DFT results

formula & space group & theory & result \\
\hline
ZnFe₁₄Ge & Cmmm & r2SCAN+DMFT at 600 K with a fixed double counting & proportion of states on the magnetic ions at the poorer edge of the DMFT band gap, defined as 0 if the gap is absent or set by a broad band 0.00 %; DMFT average long-lived local moment per Fe atom 1.63 Bohr magnetons \\
ScLaGe & I4/mmm & r2SCAN & ΔEf -0.83 eV per atom \\
VTi₃O₈ & C222 & r2SCAN+U & D_calc 3.90 g/cm³; decomposition energy (negative if stable) 109 meV/atom \\
Ga₁₂PdHo₄ & Im-3m & r2SCAN & mean atomic volume 18.2 Å^3/atom \\